Simulation summary

formula  symmetry  case  theory  remark  result
Al3BP2As2  Pmm2  neutral B vacancy, 72-atom cell  LDA  doubtful  net spin magnetization integrated over the cell 0.000 Bohr magnetons; largest atomic spin magnetic moment 0.000 Bohr magnetons
Sr2CoCuP2  P-6m2  neutral phosphorus antisite on the copper site, 24-atom cell  HSE12s  doubtful  net spin magnetization integrated over the cell 7.639 Bohr magnetons
GeSi4  I-4m2  neutral vacant silicon site (site 2 of 5), 50-atom cell  GGA-PBEsol  doubtful  net spin magnetization integrated over the cell 0.226 Bohr magnetons; largest atomic spin magnetic moment 0.013 Bohr magnetons
MgCd3S2Se2  R3m  bismuth dopant on a magnesium site, 1 in 4  r2SCAN+D4  -  net spin magnetization integrated over the cell 1 Bohr magnetons; largest atomic spin magnetic moment 0.310 Bohr magnetons
Rb2LiLuCl6  Fm-3m  neutral Cl vacancy, 40-atom cell  GGA-PBEsol  -  net spin magnetization integrated over the cell 1 Bohr magnetons; largest atomic spin magnetic moment 0.114 Bohr magnetons
BaLaMnNbO6  P1  neutral vacant oxygen site (site 1 of 6), 30-atom cell  r2SCAN+rVV10  not the ground state  net spin magnetization integrated over the cell 15 Bohr magnetons; largest atomic spin magnetic moment 4.250 Bohr magnetons
anorpiment (arsenic(III) sulfide)  P-1  silicon dopant on an arsenic site (site 1 of 4), 1 in 16  r2SCAN+D3(BJ)  -  net spin magnetization integrated over the cell 0.998 Bohr magnetons; largest atomic spin magnetic moment 0.246 Bohr magnetons
elpasolite-type K2LiFeF6  -  bromine dopant on a fluorine site, 1 in 24  r2SCAN+rVV10  -  net spin magnetization integrated over the cell 20 Bohr magnetons; largest atomic spin magnetic moment 4.158 Bohr magnetons
BaMnPF  P4/nmm  neutral phosphorus self-interstitial, 32-atom cell  SOGGA11  doubtful  net spin magnetization integrated over the cell 9.978 Bohr magnetons
VPt3S8  P-3m1  tantalum dopant on a platinum site (site 1 of 2), 1 in 9  HSE  -  net spin magnetization integrated over the cell 4 Bohr magnetons; largest atomic spin magnetic moment 1.262 Bohr magnetons
Bi2O2Se  I4/mmm  Gd substituting for Bi, 1 in 10  GGA-PBEsol  -  net spin magnetization integrated over the cell 7 Bohr magnetons; largest atomic spin magnetic moment 6.782 Bohr magnetons
InAl2N3  Imm2  neutral N vacancy (next to 2 Al), 54-atom cell  vdW-DF2  -  net spin magnetization integrated over the cell 1 Bohr magnetons; largest atomic spin magnetic moment 0.048 Bohr magnetons
Be2Cd2Zn3S7  Cm  neutral vacant beryllium site (site 1 of 2), 42-atom cell  r²SCAN  doubtful: the moment doesn't fit the electron count, so bands are partly filled on this k-mesh  net spin magnetization integrated over the cell 1.417 Bohr magnetons; largest atomic spin magnetic moment 0.270 Bohr magnetons
YAlGe2O7  C2  neutral vacant germanium site, 33-atom cell  LAK  -  net spin magnetization integrated over the cell 4 Bohr magnetons; largest atomic spin magnetic moment 1.256 Bohr magnetons
LiLa2FeO6  R-3  ruthenium dopant on an iron site, 1 in 4  r2SCAN+rVV10  not the ground state  net spin magnetization integrated over the cell 12 Bohr magnetons; largest atomic spin magnetic moment 2.459 Bohr magnetons
SrMg2Ti2O7  Imm2  neutral strontium self-interstitial, 24-atom cell  r2SCAN+D3(BJ)  doubtful: the moment doesn't fit the electron count, so bands are partly filled on this k-mesh  net spin magnetization integrated over the cell 1.25 Bohr magnetons; largest atomic spin magnetic moment 0.344 Bohr magnetons
CdInGaO4  Cm  neutral In vacancy (6-fold site), 28-atom cell  r²SCAN  -  net spin magnetization integrated over the cell 3 Bohr magnetons; largest atomic spin magnetic moment 0.531 Bohr magnetons
lithia  Pnma  cadmium dopant on a lithium site (3-fold site), 1 in 32  r²SCAN  -  net spin magnetization integrated over the cell 1 Bohr magnetons; largest atomic spin magnetic moment 0.166 Bohr magnetons
Ba3SrNb2O9  P-3m1  hydrogen dopant on an oxygen site (6-fold site), 1 in 18  r²SCAN  doubtful: the moment doesn't fit the electron count, so bands are partly filled on this k-mesh  net spin magnetization integrated over the cell 0.500 Bohr magnetons; largest atomic spin magnetic moment 0.114 Bohr magnetons
molybdenum(VI) oxide-II  P21/m  phosphorus dopant on a molybdenum site, 12.5% P  r2SCAN+rVV10  -  net spin magnetization integrated over the cell 1 Bohr magnetons; largest atomic spin magnetic moment 0.610 Bohr magnetons
BaMg2MnSe4  Cmcm  neutral vacant magnesium site, 32-atom cell  r²SCAN  doubtful: the moment doesn't fit the electron count, so bands are partly filled on this k-mesh  net spin magnetization integrated over the cell 0.728 Bohr magnetons; largest atomic spin magnetic moment 4.193 Bohr magnetons
PbBiPO5  P-1  Ge substituting for P, 1 in 6  r2SCAN+rVV10  -  net spin magnetization integrated over the cell 1 Bohr magnetons; largest atomic spin magnetic moment 0.179 Bohr magnetons
CrPd14Te  P4/mmm  neutral vacant palladium site (site 3 of 5), 32-atom cell  r²SCAN  doubtful  net spin magnetization integrated over the cell 4.571 Bohr magnetons
LiNbO3-type ZnGeO3  R3c  Cu substituting for Zn, 1 in 8  GGA-PBEsol  -  net spin magnetization integrated over the cell 0.998 Bohr magnetons; largest atomic spin magnetic moment 0.615 Bohr magnetons